Computed values

At the r²SCAN level, a Zn atom (bonded to 4 O; to 5 O without the defect; 2.51 Å from the defect) at an O vacancy (charge +2; the missing O was bonded to 2 In, 1 Ga and 1 Zn; nearest metals In at 2.4 Å, In at 2.5 Å, Zn at 2.5 Å, Ga at 2.9 Å and Ga at 3.4 Å) in melt-quenched amorphous InGaZnO$_{4}$ (quench rate 3 K/ps) (remark: not checked against measurements; a learned potential made the glass; without the cell's charged background, about 0.2 eV higher per unit of positive charge; with the core hole its sign may differ) shows an initial-state zinc 1s core-electron binding energy minus its mean value in the film without defects of -0.45 eV and a change in the atom's initial-state Zn 1s binding energy on introducing the defect of -0.43 eV.